{"formula": "HfNiAl(11-20) surface", "sg": "P-62m", "case": "no spin", "xc": "DFT-r2SCAN", "specific surface energy [J/m²]": 2.2}
{"formula": "TlFe(CO3)(SeO3)", "sg": "R3", "case": "(0001) slab", "xc": "r²SCAN+U+rVV10", "remark": "may be polar", "specific surface energy [J/m²]": 0.3}
{"formula": "half-Heusler ZrNiGe(311) surface", "sg": "F-43m", "case": "no spin", "xc": "r²SCAN+rVV10", "remark": "may be polar", "specific surface energy [J/m²]": 2.6}
{"formula": "Zr7Sn16TcO48(10-11) surface", "sg": "P-31m", "xc": "DFT-r2SCAN", "specific surface energy [J/m²]": 1.2}
{"formula": "LaIr2Si2", "sg": "I4/mmm", "case": "(001) surface, another cut", "xc": "DFT-PBEsol", "specific surface energy [J/m²]": 1.6}
{"formula": "Cs12Ag5BiAuTa5Te20Se4(010) surface", "sg": "F222", "xc": "DFT-r2SCAN", "specific surface energy [J/m²]": 0.1}
{"formula": "Y5Ge3", "sg": "P63/mcm", "case": "(0001) surface", "xc": "r²SCAN+rVV10", "specific surface energy [J/m²]": 1.4}
{"formula": "Ta2FeCoGeSb", "sg": "I212121", "case": "(010) surface, no spin", "xc": "r²SCAN+rVV10", "specific surface energy [J/m²]": 2.9}
{"formula": "TaNb11Si11B(10-1) surface", "sg": "Cm", "xc": "DFT-r2SCAN", "specific surface energy [J/m²]": 1.8}
{"formula": "Lu2BiSc(BO3)4(010) surface", "sg": "P1", "xc": "DFT-r2SCAN", "specific surface energy [J/m²]": 0.8}
{"formula": "Sr2CoGeO6(113) surface", "sg": "P4/mmm", "xc": "DFT-r2SCAN", "specific surface energy [J/m²]": 1.1}
{"formula": "TiVB3(010) surface", "sg": "Cmcm", "xc": "DFT-r2SCAN", "specific surface energy [J/m²]": 2.8}
{"formula": "Mg8Rh5(100) surface", "sg": "Fd-3m", "xc": "DFT-r2SCAN", "specific surface energy [J/m²]": 1.3}
{"formula": "AcCu8In7O16(14-1) surface", "sg": "P2/m", "xc": "DFT-r2SCAN", "specific surface energy [J/m²]": 0.7}
{"formula": "KAl3As2S2", "sg": "I-4m2", "case": "(001) surface", "xc": "r²SCAN+rVV10", "specific surface energy [J/m²]": 0.5}
{"formula": "Sr2CaWO6(10-1) surface", "sg": "P2_1/c", "xc": "r²SCAN+rVV10", "specific surface energy [J/m²]": 1.4}